Calculated properties

cubic rubidium hexabromostannate by r²SCAN+D3 → volume per atom 33.4 Å^3/atom
alamosite (lead metasilicate) by HSE06 → calculated lowest direct bandgap 4.36 eV